Compound & Symmetry & Case & Method & Remark & Result \\
\hline
Ta3Cr2Mo4 & P-3m1 & - & DFT (PBEsol) & doubtful & density of states within about 0.2 eV of the Fermi energy 0.580 states/eV per atom \\
hcp Cu & P63/mmc & - & r2SCAN-L & - & density of states within about 0.2 eV of the Fermi energy 0.327 states/eV per atom; average Fermi velocity 9.996 10⁵ m/s \\
Nb3Co2Mo2 & R-3m & - & r2SCAN meta-GGA & - & density of states within about 0.2 eV of the Fermi energy 0.787 states/eV per atom; spin polarization around the Fermi energy 11.84 %; maximum local spin moment 1.816 μ_B \\
CoNb$_{6}$ & I4/mmm & +0.75% uniaxial strain along [001] & DFT (PBEsol) & - & density of states within about 0.2 eV of the Fermi energy 1.054 states/eV per atom; strain energy 0.521 meV per atom; stress along the uniaxial loading direction (positive for tension) 1.477 GPa \\
Ag8Ga & I4/mmm & - & OFR2 & - & density of states within about 0.2 eV of the Fermi energy 0.304 states/eV per atom \\
V2Pt3Zn & P4/mmm & -0.8% biaxial strain in the (110) plane & r2SCAN meta-GGA & - & density of states within about 0.2 eV of the Fermi energy 0.562 states/eV per atom; strain energy 1.740 meV per atom; ⟨σ$_{∥}$⟩ (tension positive) -2.564 GPa \\
VWIn & P3m1 & on the lattice of VWAl & r2SCAN meta-GGA & - & density of states within about 0.2 eV of the Fermi energy 0.235 states/eV per atom; average Fermi velocity 5.545 10⁵ m/s \\
CuAl2-type dichromium boride & - & +2% uniaxial strain along [001], other dimensions held & r2SCAN meta-GGA & - & density of states within about 0.2 eV of the Fermi energy 0.759 states/eV per atom; strain energy 5.791 meV per atom; stress along the uniaxial loading direction (positive for tension) 9.904 GPa \\
Ti$_{2}$PdNi$_{3}$Al$_{2}$ & P3m1 & -2% uniaxial strain along [1-100] & r2SCAN meta-GGA & - & density of states within about 0.2 eV of the Fermi energy 0.653 states/eV per atom; strain energy 3.757 meV per atom; stress along the uniaxial loading direction (positive for tension) -4.137 GPa \\
PtCo$_{4}$Pd & P3m1 & - & DFT (PBEsol) & - & density of states within about 0.2 eV of the Fermi energy 0.831 states/eV per atom; spin polarization around the Fermi energy -56.94 %; maximum local spin moment 1.799 μ_B; orbital magnetic moment μ$_{L}$ of the most magnetic species 0.088 μ_B \\
LaFeGe$_{3}$ & I4mm & - & DFT (PBEsol) & - & density of states within about 0.2 eV of the Fermi energy 0.493 states/eV per atom \\
Au$_{4}$Ge & I4/m & - & AM05 & - & density of states within about 0.2 eV of the Fermi energy 0.332 states/eV per atom \\